{"compound": "monoclinic ZrO2(010) between TiN(001) electrodes", "system": "O atom (bonded to 1 Al at 1.89 Å, 3 Zr at 2.19 to 2.38 Å and 1 Ti at 2.23 Å; bonded to the added Al; 2.2 Å into the monoclinic ZrO2(010) from the electrode's outer plane) at Al on N's site (2.4 Å into the monoclinic ZrO2(010) from the electrode's outer plane) in a stack", "method": "PBEsol ΔSCF on r²SCAN geometries", "remark": "atoms' shifts narrowly missed their lab check; one small model of the interface; the stack has a lower, rebuilt form; includes a wider rearrangement of the stack; atoms move off their sites; the stack's own moments are left out", "core-level O 1s binding-energy shift (relative to the same atom without the defect) [eV]": 0.57, "initial-state part of the O 1s shift (relative to the same atom without the defect) [eV]": 0.67, "final-state (screening) part of the O 1s shift (relative to the same atom without the defect) [eV]": -0.10}
{"compound": "the reaction CCHCHCHCCHCHC* → CCHCHCCCHCHC* + H* on Pt(111)", "method": "harmonic transition-state theory on optB88-vdW//rev-vdW-DF2", "remark": "the same calculation in rev-vdW-DF2 missed its lab check on barriers", "log10 of the forward rate constant in s⁻¹ (200 °C)": 7.5, "log10 of the forward rate constant in s⁻¹ (300 °C)": 8.6, "log10 of the forward rate constant in s⁻¹ (400 °C)": 9.3, "log10 of the backward rate constant in s⁻¹ (300 °C, per site at unit coverages)": 6.8}
{"compound": "amorphous Ga₂O₃", "system": "O atom (bonded to 3 Ga; 3.11 Å from the defect) at interstitial H (charge +1; as a hydroxyl; nearest metals Ga at 2.3 Å, Ga at 2.3 Å, Ga at 2.5 Å, Ga at 2.5 Å and Ga at 3.1 Å)", "method": "HSE06 on r²SCAN geometries", "remark": "such values missed their lab check; a learned potential made the glass", "quadrupole coupling C_Q of ¹⁷O [MHz]": 6.64}
{"compound": "pristine Re(0001) surface", "system": "reaction SiH4 → SiH3* + H* (dissociative adsorption), A = 1.05 nm² per surface cell", "method": "r²SCAN+rVV10", "Si-H distance at the transition state (a bond that the reaction breaks) [Å]": 2.20, "lower bound on the transition state's imaginary frequency [cm-1]": 469}
{"compound": "the product complex of the gas-phase abstraction Pt(MeCp)(CH3)3 + O → Pt(MeCp)(CH2)(CH3)2 + OH", "system": "triplet", "method": "r²SCAN-D4//ωB97X-D3(BJ)", "remark": "not checked against measurements", "enthalpy at 298 K relative to the separated reactants [kJ/mol]": -73.2}
{"compound": "interstitial O in amorphous InGaZnO4 of low density (5.24 g/cm³)", "system": "at a site where it rests at charge 0 as a peroxide ion, with O bonded to Ga at 1.99 Å, In at 2.21 Å, and O bonded to Zn at 2.07 Å, In at 2.25 Å, Zn at 2.29 Å", "method": "r²SCAN", "remark": "a learned potential made the glass; not checked against measurements, and a related check on crystals missed; a single hole may be bound too weakly; one site in one model; includes a lasting rearrangement of the glass; a lower form of another sort isn't counted; the holes would rather be in the valence band", "transition level above valence band (-1/-2) [eV]": -0.25}
{"compound": "SiO2 on 4H-SiC(11-20)", "system": "Si vacancy (charge +2; 0.7 Å into the 4H-SiC from the interface; nearest its centre are C at 0.5 Å, O at 1.4 Å and C at 1.6 Å) in a stack", "method": "PBEsol on HSE06 geometries", "remark": "atoms' shifts narrowly missed their lab check; one small model of the interface; includes a wider rearrangement of the stack; atoms move off their sites", "initial-state Si 2p binding-energy shift caused by the defect (one atom 3.0 Å from the defect's centre, the lower in value of 2 sorts there) [eV]": 1.20, "initial-state Si 2p binding-energy shift caused by the defect (one atom 3.0 Å from the defect's centre, the higher in value of 2 sorts there) [eV]": 1.27, "initial-state O 1s binding-energy shift caused by the defect (one atom 3.0 Å from the defect's centre) [eV]": 3.15, "initial-state Si 2p binding-energy shift caused by the defect (mean over 2 atoms 3.1 Å from the defect's centre, the 3rd highest in value of 3 sorts there) [eV]": 0.88, "initial-state Si 2p binding-energy shift caused by the defect (one atom 3.1 Å from the defect's centre, the 2nd highest in value of 3 sorts there) [eV]": 1.09, "initial-state Si 2p binding-energy shift caused by the defect (one atom 3.1 Å from the defect's centre, the highest in value of 3 sorts there) [eV]": 1.26}
{"compound": "polar orthorhombic (Pca21) Hf0.5Zr0.5O2 with Ca on 6.25% of the cation sites and Ta on 12.5% of the cation sites", "system": "stress-free, one quasi-random Hf13Zr13Ta4Ca2O64 cell, uniform polarization reversal with the polar and spacer layers swapping roles", "method": "HSE06 on r²SCAN+rVV10 geometries", "remark": "not checked against measurements", "switching barrier [meV per formula unit]": 44.6}
{"compound": "zinc-blende CdTe", "space_group": "F-43m", "system": "Cu migration by the interstitial mechanism, path: the lowest for long-range travel, charge +1", "method": "r²SCAN", "remark": "a rival form or path lies close; not checked against measurements", "migration barrier at a hydrostatic volume change of -1.5% [eV]": 0.426, "migration barrier at a hydrostatic volume change of +1.5% [eV]": 0.445, "migration barrier at -2% biaxial strain in the (001) plane in the most favourable orientation [eV]": 0.414, "migration barrier at +2% biaxial strain in the (001) plane in the most favourable orientation [eV]": 0.428, "migration barrier at -1% strain under uniaxial stress along [110] in the most favourable orientation [eV]": 0.432, "migration barrier at +1% strain under uniaxial stress along [110] in the most favourable orientation [eV]": 0.432}
{"compound": "cyclo[CH(SiI₂)CHCHCHCH](ad) → C5H5(ad) + SiI₂(ad) reaction on the Si termination of HfSi(210) (unit cell with b < c < a)", "method": "rev-vdW-DF2", "remark": "this method missed its lab check", "activation barrier from the adsorbed reactant [eV]": 0.43}
{"compound": "dissociation step *CCCHCHCHCC → *CCHCHCHCC + *C on the (100) facet of Rh", "method": "RPBE//rev-vdW-DF2", "remark": "not checked against measurements", "reaction energy (each species adsorbed separately) [eV]": -0.69}
{"compound": "BN", "space_group": "#186", "system": "wurtzite, uniaxial tension along [10-10], all other stress components relaxed", "method": "r²SCAN", "shortest B-N distance (among the unstrained crystal's neighbours, at the highest stress) [Å]": 1.55, "longest B-N distance (among the unstrained crystal's neighbours, at the highest stress) [Å]": 1.78}
{"compound": "non-crystalline In-Zn oxide of metal composition In:Zn = 1:1", "system": "O atom (bonded to 1 In and 2 Zn; 3.08 Å from the defect) at an O vacancy holding one H (charge +1; as H on metal; the missing O was bonded to 1 In and 3 Zn; nearest metals In at 1.8 Å, Zn at 2.1 Å, Zn at 2.3 Å, Zn at 3.1 Å and Zn at 3.3 Å)", "method": "r²SCAN", "remark": "not checked against measurements; a learned potential made the glass; includes a lasting rearrangement of the glass; without the cell's charged background, about 0.2 eV higher per unit of positive charge; with the core hole its sign may differ", "initial-state O 1s binding-energy shift (relative to its element's mean in the defect-free film) [eV]": -0.51, "initial-state O 1s binding-energy shift (relative to the same atom without the defect) [eV]": -0.04}
{"compound": "non-crystalline In-Zn oxide of metal composition In:Zn = 1:2", "system": "O atom (bonded to 3 In and 1 Zn; 2.49 Å from the defect) at interstitial H (charge -1; as H on metal; nearest metals Zn at 1.8 Å, In at 1.9 Å, In at 2.3 Å, Zn at 2.8 Å and Zn at 3.2 Å)", "method": "r²SCAN", "remark": "not checked against measurements; a learned potential made the glass; usually not the lowest form at this charge; includes a lasting rearrangement of the glass; without the cell's charged background, about 0.2 eV higher per unit of positive charge; with the core hole its sign may differ", "initial-state O 1s binding-energy shift (relative to its element's mean in the defect-free film) [eV]": -0.43, "initial-state O 1s binding-energy shift (relative to the same atom without the defect) [eV]": -0.02}
{"compound": "wurtzite GaN", "space_group": "#186", "system": "Al_Ga–Cd_Ga pair, charge -1, atom: Cd with 4 N at 2.18 to 2.19 Å, part of the defect", "method": "r²SCAN", "Bader charge of Cd (ground state) [e]": 0.98}
{"compound": "ZnS in the cubic F-43m structure with 1.56% of the S atoms replaced by Cl (4.0×10²⁰ cm⁻³)", "system": "neutral dopants on a regular lattice, r2SCAN cell of the dopant-free crystal, SOC off", "method": "TASK on r²SCAN geometries", "remark": "the same calculation in HSE06 missed its lab check", "rise of the absorption edge (undoped host with as many electrons in rigid bands) [eV]": 0.703, "optical effective mass (undoped host with as many electrons in rigid bands) [m_e]": 0.399, "unscreened plasma energy (undoped host with as many electrons in rigid bands) [eV]": 1.17}
{"compound": "AlClI₂ adsorbed on the (10-11) facet of Ni₂Al₃ with Al as the terminating layer", "method": "detailed balance with unit sticking on rev-vdW-DF2", "remark": "this method missed its lab check on binding energies", "log10 of the desorption rate constant in s⁻¹ (200 °C)": -12.4, "log10 of the desorption rate constant in s⁻¹ (300 °C)": -7.3, "log10 of the desorption rate constant in s⁻¹ (400 °C)": -3.8}
{"compound": "a single Co adatom on one layer of pseudomorphic Zn on Cu(100)", "method": "transition-state theory on PBEsol with r²SCAN+rVV10's prefactor", "remark": "not checked against measurements; the adatom is metastable, as it's lower once it enters or rearranges the surface; the adatom is partly embedded, or the surface buckles under it; the added element's arrangement is assumed", "rate per path of hopping in the easiest direction (25 °C) [s⁻¹]": 1000, "rate per path of hopping in the easiest direction (100 °C) [s⁻¹]": 84000, "rate per path of hopping in the easiest direction (250 °C) [s⁻¹]": 1.3e+07, "rate per path of hopping in the easiest direction (400 °C) [s⁻¹]": 2.1e+08}
{"compound": "adsorbate-free wurtzite-type ZnO(10-10)", "system": "F atom (in F5W; bonded to W; F-W 1.87 Å) of the adsorbed product of the step WF6 → WF5* + F*, adsorbate coverage of 0.75 per nm²", "method": "r²SCAN on r²SCAN+rVV10 geometries", "remark": "the product may have lower forms; less sure, as electrons probably drifted into a level that the hole pulls down", "Bader charge of F (with the core hole, counting its charge) [e]": 0.05, "adsorbate's gain of Bader electrons with the core hole (which overstates the charge transfer)": 0.46}
{"compound": "monoclinic HfO2", "space_group": "P21/c", "system": "F on O's site next to Nb on Hf's site, charge 0, spin 1, on the O site with 3 Hf at a mean 2.08 Å, about C1 symmetry, nucleus: O with 3 Hf at 2.12 to 2.24 Å and 1 Nb at 2.21 Å, 2.21 Å from the atom with the most spin", "method": "PBEsol on HSE06 geometries", "isotropic ¹⁷O hyperfine coupling a [MHz]": 0.89, "axial ¹⁷O hyperfine coupling b (A∥ = a + 2b) [MHz]": -2.48, "quadrupole coupling eQVzz/h of ¹⁷O [MHz]": -0.99, "net spin on the atom (in its Voronoi cell) [electrons]": 0.067}
{"compound": "HBr adsorbed on the clean Ni(100) surface", "system": "molecular adsorption, coverage 1.04 nm⁻²", "method": "r²SCAN+rVV10", "remark": "at best metastable, as a reacted form is lower in r2SCAN+rVV10", "shortest bond from adsorbate Br to surface Ni [Å]": 2.43, "largest change in Br-H bond length on adsorption [Å]": 0.025}
{"compound": "otherwise clean AlN(10-10)", "system": "reaction OH* + H* → O* + H2(g) (elimination from an adsorbed fragment; the group's H leaves with the other site's H, and its O atom bonds to that site) at two bonded surface atoms (Al-OH and N-H), 1.23 nm² cell", "method": "HSE06-D3(BJ)//r²SCAN+rVV10", "remark": "not checked against measurements; its electronic state is in doubt", "activation barrier (largest rise from a minimum to a saddle) [eV]": 5.12, "reverse barrier (largest rise from a minimum to a saddle) [eV]": 0.74}
{"compound": "hafnon (HfSiO₄)", "system": "B_Si–Si_Hf pair, charge 0, spin 1/2, about C1 symmetry, nucleus: O with 1 Si at 1.59 Å and 1 Hf at 2.00 Å, 2.12 Å from the atom with the most spin", "method": "HSE", "remark": "a lower, rearranged state exists", "net p spin on the atom (in its PAW sphere) [electrons]": 0.208}
{"compound": "SiH(NMe2)3 adsorbed on hydroxylated rutile SnO2(110), with 4.7 terminal OH and 4.7 bridging OH per nm²", "system": "molecular adsorption, coverage 0.78 nm⁻²", "method": "r²SCAN+rVV10", "remark": "not checked against measurements; depends on the slab's thickness; at best metastable, as a reacted form is lower in r2SCAN+rVV10", "adsorption energy (negative if bound) [eV]": -0.81}